MACE-MPA-0 (machine-learned potential) run on FeRuSnZr (110) surface (F-43m), 11.1 Å film finished: surface energy = 1.57 J/m2
MS1 run on NbNi2 (I4/mmm), (001) surface, 7.8 Å film finished: surface energy = 2.62 J/m2
DFT-r2SCAN run on FeGa2Y8 (100) surface (C2/m), 8.5 Å film finished: surface energy = 1.16 J/m2
DFT-r2SCAN run on NiRu4V3 (100) surface (I4/mmm), 8.4 Å film finished: surface energy = 2.75 J/m2
HSE12s+SOC run on Ge2Si2TaW (110) surface (P4/mmm), 6.9 Å film (remark: doubtful: it includes the strain energy of another functional's geometry) finished: surface energy = 2.24 J/m2
PET-OMat-S (machine-learned potential) run on N5Nb2Zr3 (100) surface (C2/m), 4.6 Å film finished: surface energy = 2.18 J/m2
TM run on Be2Hf (11-20) surface (P6/mmm), 5.6 Å film finished: surface energy = 2.94 J/m2
DFT-r2SCAN run on AuSn (100) surface (Pnma), 13.0 Å film finished: surface energy = 0.67 J/m2
OFR2 run on ordered Mg0.2Zn0.8S0.8Te0.2 (11-20) surface (R3m), 5.9 Å film (remark: doubtful: it includes the strain energy of another functional's geometry) finished: surface energy = 0.45 J/m2
HISS run on Hf2Ni2Sn (P42/mnm), (100) surface, 7.0 Å film (remark: doubtful: it includes the strain energy of another functional's geometry) finished: surface energy = 2.12 J/m2
DFT-PBEsol run on Au2Bi2Ge (001) surface (P-1), 9.0 Å film finished: surface energy = 0.61 J/m2
SevenNet-0 (machine-learned potential) run on BeS2Se2Zn3 (11-20) surface (R3m), 7.6 Å film finished: surface energy = 0.37 J/m2
DFT-PBEsol run on AlCu2PtSc4 (11-20) surface (R-3m), 11.5 Å film finished: surface energy = 1.44 J/m2
r2SCAN+rVV10 run on AlMnV4 (110) surface (P4/mmm), 6.3 Å film (remark: doubtful) finished: surface energy = 2.37 J/m2
DFT (LDA) run on antifluorite magnesium germanide (111) surface (Fm-3m), 11.0 Å film (remark: doubtful: it includes the strain energy of another functional's geometry) finished: surface energy = 0.70 J/m2
DFT-PBEsol run on GaIrO6Sr (11-20) surface (P312), 5.1 Å film finished: surface energy = 0.65 J/m2